Calculated properties

Within DD-RSH-CAM, potassium on the silicon site (K<sub>Si</sub>) in sinoite (Si<sub>2</sub>ON<sub>2</sub>) (remark: the host's gap may be too wide) is found to have an E(−2/−3) - E<sub>VBM</sub> of 4.73 eV and an E<sub>CBM</sub> - E(−2/−3) of 3.38 eV.